Crystal, Space group, Functional, Smallest first-neighbour distance of potassium [Å], Distance from potassium to the furthest atom in its first coordination sphere [Å]
potassium thorium copper sulfide (K2ThCu2S4), "C2/m, no. 12", r2SCAN meta-GGA, 3.189, 3.777